We ran r²SCAN+U on CuAm2(SO4)2(TeO3)2 (space group P-1) and found that its formation energy is -1.9 eV per atom.
We ran r²SCAN+U+rVV10 on CsFeCrCl6 (space group C2) and found that its formation energy is -1.6 eV per atom.